Computed values

atomic N adsorbed on TiN(111), with a full layer of F in the places of the next N, 1.08 adsorbates per nm² / rev-vdW-DF2 (remark: an idealized termination; a bond of the surface opens) / shortest N_ads–Ti_surf bond distance 1.75 Å
SiIN(CH3)2 adsorbed on Si/Ti-terminated Ti5Si3(0001) / rev-vdW-DF2 (remark: the program warned about an electronic state) / smallest bond length between N of the adsorbate and Ti of the surface 2.25 Å / smallest bond length between Si of the adsorbate and Ti of the surface 2.44 Å / smallest bond length between I of the adsorbate and Ti of the surface 2.88 Å / d_max(C-N) within the adsorbate 1.49 Å / internal N-Si bond length of the adsorbate 1.85 Å / internal Si-I bond length of the adsorbate 2.66 Å
pyridine on the bare TiC(100) surface, undissociated, 0.82 molecules/nm² / r²SCAN+rVV10 / shortest N_ads–Ti_surf bond distance 2.34 Å